First-principles data

With optPBE-vdW, we obtain for the scandium aluminum nitride Sc$_3$AlN$_4$ in Amm2, orthorhombic a maximum phonon frequency at Γ (simulation cell) of 701.6 cm⁻¹.